Calculated properties

| Crystal | Space group | Case | Functional | Remark | Result |
|---|---|---|---|---|---|
| rutile SnO2 | - | Ga–N defect pair (Ga(Sn)–N(O)) | PBE0 | Ga_Sn–N_O(+4) may not be converged; N_O(+4) may not be converged; the host may rearrange around N_O(+4) | binding energy of the complex (Ga(Sn) (q = 0) + N(O) (q = +4) → (Ga(Sn)-N(O)) (q = +4), positive means attraction) 4.48 eV |
| monoclinic HfO2 | P2_1/c, #14 | Sn–O defect pair (Sn(Hf)–O(i)) | PBE0 | the host may rearrange around Sn_Hf–O_i(-4) | binding energy of the complex (Sn(Hf) (q = -2) + O(i) (q = -2) → (Sn(Hf)-O(i)) (q = -4), positive means attraction) -0.13 eV |
| alpha-quartz SiO2 | P3_221, #154 | F–Hf defect pair (F(O)–Hf(Si)) | PBE0 | - | binding energy of the complex (F(O) (q = +1) + Hf(Si) (q = 0) → (F(O)-Hf(Si)) (q = +1), positive means attraction) 0.95 eV; binding energy of the complex (F(O) (q = -1) + Hf(Si) (q = 0) → (F(O)-Hf(Si)) (q = -1), positive means attraction) 0.97 eV |
| wurtzite AlN | - | Hf–Y defect pair (Hf(Al)–Y(Al)) | HSE | - | binding energy of the complex (p-type limit, EF = Ev, positive means attraction) -0.11 eV; binding energy of the complex (EF = Ev + Eg/2, positive means attraction) 0.00 eV; binding energy of the complex (n-type limit, EF = Ec, positive means attraction) 0.69 eV; binding energy of the complex (neutral defects, positive means attraction) 0.41 eV |